First-principles data

formula & space group & theory & result \\
\hline
VWS₄ & R3m & r2SCAN+D3(BJ) & density of states within about 0.2 eV of the Fermi level 0.174 states/eV per atom; spin polarisation near the Fermi level -70.90 %; largest spin moment on one atom 0.983 μB \\
α-Ti$_{3}$Au & - & DFT-PBEsol & density of states within about 0.2 eV of the Fermi level 1.584 states/eV per atom; mean Fermi velocity 1.878 10⁵ m/s \\